Simulation summary

When the Wulff shape of polar orthorhombic (Pca21) ZrO2 (polar axis c, with water at a chemical potential of -1.0 eV from a free molecule's energy at 0 K, built from the faces (001), (010), (011), (100), (101), (110), (111)) is calculated with r²SCAN+rVV10 (remark: not checked against measurements), the fractional surface area of the (011) facets is 6 %.